organosilicate glass (SiCOH) with CH3/Si = 2/3 (Si$_{27}$C$_{18}$O$_{45}$H$_{54}$ model), reaction Si-O + HBr → Si-Br + H-O of one molecule with one Si-O bond, at one 1.64 Å bond in a bridge with Si–O–Si angle 134°, chosen for an energetically low product, nearest neighbours 3 O and 1 C for the attacked Si and 2 Si for the leaving O / r2SCAN+rVV10 (remark: this method missed its lab check on reaction energies; the glass is a bond-switching model) / Gibbs free energy of reaction at 25 °C with each gas at 1 bar: 0.36 eV / Gibbs free energy of reaction at 400 °C with each gas at 1 bar: 0.90 eV / Gibbs free energy of reaction at 900 °C with each gas at 1 bar: 1.57 eV